Calculated properties

| crystal | case | functional | remark | number of broken back bonds in the cell |
|---|---|---|---|---|
| initially bare (110)-oriented rutile GeO2 after a surface uptake of 2.8 × 10¹⁴ HBr/cm² | 1.07 nm² slab cell | r2SCAN+rVV10 | sensitive to the slab's thickness | 0 |
| GaN(10-10), with one OH on each top Ga and one H on each top N, after replacing 1.0 OH per nm² by Br | 0.99 nm² cell | r2SCAN+rVV10 | - | 0 |
| 3.3 H atoms nm⁻² on initially bare Si0.5Ge0.5(100) with p(2×2) buckled dimers | 1.23 nm² slab cell | r2SCAN+rVV10 | one random arrangement of the alloy | 0 |
| initially unpassivated, dimerized germanium (100) in the buckled p(2×2) structure, after adsorbing 9.4 sulfur atoms per nm² | 1.28 nm² slab cell | r2SCAN+rVV10 | a rebuilt layer, which a real surface needn't reach | 9 |
| β-Si3N4(10-10) with 4.5 NH2 and 4.5 NH per nm², after replacing 3.0 NH2 per nm² by F | 1.32 nm² cell | r2SCAN+rVV10 | - | 0 |
| hydroxylated bixbyite Y2O3(111) with a bridging OH coverage of 3.1 per nm², in which 1.0 OH per nm² have been replaced by Br | 1.94 nm² slab cell | r2SCAN+rVV10 | - | 0 |
| bare Mo(100) following hydrogen adsorption, 2.5 × 10¹⁴ cm⁻² H added | 0.79 nm² slab cell | r2SCAN+rVV10 | r2SCAN+rVV10's magnetism here may be an artefact | 0 |
| bare Rh(111) following bromine adsorption, 4.0 × 10¹⁴ cm⁻² Br added | 0.75 nm² slab cell | r2SCAN+rVV10 | r2SCAN+rVV10's magnetism here may be an artefact | 0 |
| a rearranged form of fluorinated monoclinic ZrO2(-111), with F, after replacing 3.0 O per nm² by 2 F each | 1.33 nm² cell | r2SCAN+rVV10 | a rebuilt layer, which a real surface needn't reach | 6 |
| initially bare AlN(10-10), after adsorbing 8.6 Cl per nm² | 0.93 nm² cell | r2SCAN+rVV10 | a rebuilt layer, which a real surface needn't reach | 7 |
| initially bare Pd(111), after adsorbing 11.4 Cl per nm² | 0.79 nm² cell | r2SCAN+rVV10 | a rebuilt layer, which a real surface needn't reach; its electronic state is in doubt; r2SCAN+rVV10's magnetism here may be an artefact | 16 |
| initially bare (110) surface of rutile TiO2 after exchanging 5.2 oxygen atoms per square nanometer for 2 bromine atoms apiece | 1.15 nm² slab cell | r2SCAN+rVV10 | a rebuilt layer, which a real surface needn't reach; sensitive to the slab's thickness | 3 |
| initially bare 4H-SiC(11-20), after adsorbing 18.6 Cl per nm² | 1.07 nm² cell | r2SCAN+rVV10 | a rebuilt layer, which a real surface needn't reach | 15 |
| initially unpassivated, dimerized silicon (100) in the buckled p(2×2) structure, after adsorbing 8.5 iodine atoms per nm² | 1.18 nm² slab cell | r2SCAN+rVV10 | a rebuilt layer, which a real surface needn't reach | 4 |
| bare Ir(100) following iodine adsorption, 3.4 × 10¹⁴ cm⁻² I added | 1.18 nm² slab cell | r2SCAN+rVV10 | - | 0 |
| initially unpassivated ZrN(100) with sulfur adsorbed to an areal density of 1.2 atoms/nm² | 0.84 nm² slab cell | r2SCAN+rVV10 | - | 0 |
| initially clean α-Al2O3(1-102) surface with 0.8 O atoms per nm² each replaced by 2 F | 1.22 nm² slab cell | r2SCAN+rVV10 | - | 0 |
| initially bare In0.5Ga0.5As(110), after adsorbing 2.7 Cl per nm² | 1.46 nm² cell | r2SCAN+rVV10 | a rebuilt layer, which a real surface needn't reach; the alloy is an ordered stand-in | 4 |
| bare Co(0001) following hydrogen adsorption, 14.3 × 10¹⁴ cm⁻² H added | 0.63 nm² slab cell | r2SCAN+rVV10 | - | 0 |
| initially bare RuAl(110), after adsorbing 12.0 O per nm² | 1.00 nm² cell | r2SCAN+rVV10 | a rebuilt layer, which a real surface needn't reach; r2SCAN+rVV10's magnetism here may be an artefact | 67 |